Simulation summary

crystal, system, method, remark, lower limit of log10 of the uptake-rate ratio Mo(110)/SiO2 at 250 °C, lower limit of log10 of the uptake-rate ratio Mo(110)/SiO2 at 350 °C, upper limit of log10(R_Mo(110)/R_SiO2) for uptake at 250 °C, upper limit of log10(R_Mo(110)/R_SiO2) for uptake at 350 °C
"bare molybdenum(110) versus amorphous SiO2, OH coverage 4.1 nm⁻²", "initial uptake of HfCl4 after the inhibitor acetylacetone (enol) (100 Pa; a layer with a one-molecule gap in each cell wherever it stays), P_prec = 10 Pa", transition-state theory on r2SCAN+rVV10 (no better than guessing on published processes), "this method missed its lab check on sticking probabilities; first steps on ideal surfaces, not a film's selectivity; one patch of a glass that a learned potential made; the limits are for a further step that takes 1 s or no time; the slab has a lower form; this approach missed its lab check on selectivity; uptake on Mo(110) may be too low", -1.4, -3.9, 0.0, 0.0